Calculated properties

melt-quenched amorphous InGaZnO₄ (quench rate 270 K/ps), O atom (bonded to 3 In and 1 Ga; 3.03 Å from the defect) at an O vacancy holding one H (charge -1; as H on metal; the missing O was bonded to 2 In and 1 Ga; nearest metals Zn at 1.7 Å, In at 2.0 Å, In at 2.5 Å, Zn at 3.0 Å and Ga at 3.5 Å) by HSE06 on r²SCAN geometries (remark: such values missed their lab check; a learned potential made the glass; it may ionize in a larger cell; metals trap two of the electrons, and in HSE06 such forms are almost never as stable as charge +1) → ¹⁷O quadrupole coupling constant (C_Q) -2.50 MHz